Calculated properties

DFT-LDA gives rhombohedral ScInGa2O6 (R3, rhombohedral) an energy of mixing ΔE_mix (reference states: ScIn3O6 and ScGa3O6, both in space group R3) of 8.430 meV atom⁻¹.